Calculated properties

crystal, symmetry, case, theory, remark, result
MnP-type RuP, -, -, SG4, -, density of states within about 0.4 eV of the Fermi level 0.474 states/eV per atom
Cu2GeS3, Cm, Imm2 order, MS0, -, density of states within about 0.4 eV of the Fermi level 0.105 states/eV per atom
SnZn7Se4Te4, Pm, -, r²SCAN+rVV10, -, density of states within about 0.4 eV of the Fermi level 0.151 states/eV per atom
rhombohedral FeMnLu₃Sb₃O₁₄, R3̄m, -, DFT (PBEsol), not the ground state, density of states within about 0.4 eV of the Fermi level 0.257 states/eV per atom; spin polarisation near the Fermi level -14.10 %; largest spin moment on one atom 4.376 μB
trigonal TiNi, P31m, +1% axial strain in the [0001] direction, DFT (PBEsol), -, "density of states within about 0.4 eV of the Fermi level 1.161 states/eV per atom; largest spin moment on one atom 0.000 μB; energy relative to the unstrained cell 0.193 meV/atom; uniaxial stress, positive in tension 0.848 GPa"
tetragonal MoCrSm₂O₈, I4̄m2, "ε = +4.5% along [001], all other strain components zero", DFT (PBEsol), -, "density of states within about 0.4 eV of the Fermi level 1.404 states/eV per atom; spin polarisation near the Fermi level 98.05 %; largest spin moment on one atom 5.329 μB; energy relative to the unstrained cell 17.37 meV/atom; uniaxial stress, positive in tension 7.691 GPa"
cubic AuSbAs, P2₁3, -, hybrid DFT (HSE06), -, density of states within about 0.4 eV of the Fermi level 0.341 states/eV per atom
orthorhombic RuTiSb₂O₈, Amm2, -, DFT (LDA), -, density of states within about 0.4 eV of the Fermi level 0.400 states/eV per atom
tetragonal Ag₂NiPd₉, P4/mmm, "biaxial ε∥ = -2%, (001) plane", TM, -, density of states within about 0.4 eV of the Fermi level 1.137 states/eV per atom; spin polarisation near the Fermi level -21.91 %
monoclinic ordered Al₀.₅In₀.₅Bi₂Se₄, P2/m, +1% axial strain in the [100] direction, DFT (PBEsol), doubtful: it relaxed to a cell whose proportions differ from the given one's by over 8%, "density of states within about 0.4 eV of the Fermi level 0.394 states/eV per atom; energy relative to the unstrained cell 0.353 meV/atom; uniaxial stress, positive in tension 0.482 GPa"
rhombohedral CoFe₃TaZr, R3m, -, MS-PBEl, -, density of states within about 0.4 eV of the Fermi level 0.948 states/eV per atom; largest spin moment on one atom 1.762 μB
tetragonal Pt₃Pd₃Ta₂Mg₄, P4/mmm, -, DFT (PBEsol), -, density of states within about 0.4 eV of the Fermi level 0.438 states/eV per atom; shear modulus (Hill average) 67.16 GPa; Young's modulus (Hill average) 174.6 GPa; elastic constant C11 220.4 GPa; elastic constant C12 103.6 GPa; elastic constant C13 123.6 GPa
tetragonal ordered TiTa₀.₅Nb₀.₅RuAl₅, I4/mmm, -, GAM, -, density of states within about 0.4 eV of the Fermi level 0.660 states/eV per atom
rhombohedral Ge₅Si₈C, R3m, "biaxial ε∥ = -3%, (0001) plane", DFT (r2SCAN), -, "density of states within about 0.4 eV of the Fermi level 0.081 states/eV per atom; energy relative to the unstrained cell 25.09 meV/atom; mean in-plane stress, positive in tension -7.024 GPa"
WTiO4, I41md, +0.8% biaxial strain in the (001) plane, DFT (PBEsol), "doubtful: the average over energy may be far from the value at the Fermi level itself, and can even change the other way", density of states within about 0.4 eV of the Fermi level 0.506 states/eV per atom
Mn2Cu9Sb, P4/mmm, -, N12, -, density of states within about 0.4 eV of the Fermi level 0.612 states/eV per atom; spin polarisation near the Fermi level -49.96 %; largest spin moment on one atom 3.467 μB